Calculated properties

| crystal | symmetry | system | theory | remark | result |
|---|---|---|---|---|---|
| filled skutterudite Pt4SrGe12 | - | gold atom occupying a platinum lattice site, dopant: Au, 25% | GGA-PBEsol | doubtful: the average over energy may be far from the value at the Fermi level itself, and can even change the other way | D(E) averaged from about 0.4 eV below to about 0.4 eV above E_F 0.437 states/eV per atom |
| Ga5AlN3P3 | Cm | neutral P vacancy (site 1 of 3), 36-atom cell, from the pure elements | GGA-PBEsol | - | defect formation energy 2.28 eV |
| Mo3TiS7Te | P3m1 | neutral oxygen interstitial defect, 36-atom supercell | rVV10 | doubtful: the average over energy may be far from the value at the Fermi level itself, and can even change the other way | D(E) averaged from about 0.4 eV below to about 0.4 eV above E_F 0.177 states/eV per atom |
| CaSrGeS4 | Fdd2 | - | HSE | - | formation energy referenced to the Fddd phases of Ca2GeS4 and Sr2GeS4 -0.227 meV atom⁻¹ |